Simulation summary

- Ru replacing Al at the coincidence interface of RuAl(110) with O-terminated α-quartz SiO2(0001), interface supercell with 10:6 surface cells, twist 0°, SiO2 strain components 1.1% and -1%, 1 antisite atom per 1.26 nm²: RPBE (remark: not checked against measurements; an idealized interface, with no sites tried inside the SiO2; the partner has distorted; the host has moments that may be an artifact; the interface was relaxed in a higher electronic state) segregation energy from a substitutional site in bulk RuAl (negative if bound) (most stable site) -0.10 eV
- a-In–Ga–Zn–O with cation ratio In:Ga:Zn = 4:1:1, O atom (bonded to 3 In and 1 Zn at 2.11 to 2.21 Å), pristine structure from quench run 7: r2SCAN with semicore states (remark: such values missed their lab check; a learned potential made the glass) quadrupole coupling C_Q of ¹⁷O 2.57 MHz
- clean m-HfO2(-111), surface O atom (bonded to 2 Hf, and to Si of the adsorbate; 0.1 Å above the adsorbate-free surface's top heavy atom) beside reacted SiMe2Cl2 (split into C2H6ClSi (on Hf and O) and Cl (on Hf)), coverage = 0.76/nm2: PBEsol ΔSCF on r2SCAN+rVV10 geometries (remark: its lab check passed, but had no case like this; other products may be lower) core-level O 1s binding energy (from the vacuum level of the adsorbate-free surface, calibrated to one measured line) 536.61 eV, core-level O 1s binding-energy shift (relative to the substrate's own line) 0.96 eV
- amorphous-phase Al2O3 with a clean, unfunctionalized surface, etch step PF3(g) → F (on 1 Al) + PF2 (on 1 O) (PF3 breaking its P-F bond), 1.11 nm² slab model: r2SCAN+rVV10 (remark: one patch of a glass that a learned potential made) F-P distance at the transition state (a bond that the reaction breaks) 2.06 Å
- tin at the Σ17 (530) symmetric grain boundary with tilt axis [001] in body-centred cubic molybdenum, Mo-site substitution, solute areal density 1.15 nm⁻²: r2SCAN meta-GGA shortest Sn-Mo distance 2.76 Å, Bader charge of the Sn solute -0.20 e, expansion normal to the boundary, relative to the clean one 0.05 Å
- Hf0.5Zr0.5O2 (polar orthorhombic Pca2₁) doped with Eu on 12.5% of the cation sublattice and charge-balanced by vacancies on 3.12% of O sites, unstressed, disorder represented by a single Hf14Zr14Eu4O62 quasirandom cell: HSE06 on r2SCAN+rVV10 geometries (remark: not checked against measurements; 4f levels left out) calculated band gap (counting any defect levels) 5.26 eV
- 4H-SiC, boron–sulfur complex (B_Si–S_C), 4H polytype, charge 0, spin 1/2, on the hexagonal site of C and the hexagonal site of Si, about Cs symmetry, nucleus: Si with 4 C at 1.88 to 1.89 Å, 3.1 Å from the atom with the most spin, mean of 2 alike: HSE06 hybrid DFT (remark: the cell is far too small for this state; sensitive to the k-mesh; rough, as it's sensitive to the k-mesh; the isotropic part lacks core polarization) principal ²⁹Si hyperfine value (smallest in size) -23.9 MHz, principal ²⁹Si hyperfine value (middle in size) -24.1 MHz, principal ²⁹Si hyperfine value (largest in size) -28.3 MHz
- CF adsorbed at the hydroxylated (001) surface of anatase TiO2, with a terminal OH density of 4.7 nm⁻², coverage 0.78 per nm², reacted: split into CO (with O from the surface, unbound) and F (on Ti), 1 C-F bond opened: HSE06-D3//r2SCAN+rVV10 (remark: not checked against measurements; electrons probably enter the slab's conduction band, so it's sensitive to the cell and method; the real surface's reconstruction is left out; other products may be lower) reactive adsorption energy from the gas (negative if exothermic) -4.13 eV